Simulation summary

BaCaAg4 (space group Pmmm), 1 + 1 superlattice
functional: SevenNet-0 (machine-learned potential)
G_H: 13.18 GPa
Hill-averaged Young's modulus: 35.63 GPa
Poisson's ratio (Hill): 0.351
polycrystalline longitudinal sound velocity: 3.054 km/s
S-wave velocity of the polycrystalline material: 1.462 km/s
Debye temperature (elastic): 162.5 K